InAlSc$_6$N$_8$ (Cm) by GGA-PBEsol → average bond length from In to its 6 closest atoms 2.311 Å, average bond length from Al to its 6 closest atoms 2.139 Å
InAlSc$_8$N$_{10}$ (P2/m) by LDA → average bond length from In to its 6 closest atoms 2.246 Å, average bond length from Al to its 6 closest atoms 2.131 Å
AlInO$_3$ (C2/m) by GGA-PBEsol → average bond length from In to its 6 closest atoms 2.175 Å
ScInN2 (Cm) by GGA-PBEsol → average bond length from In to its 6 closest atoms 2.304 Å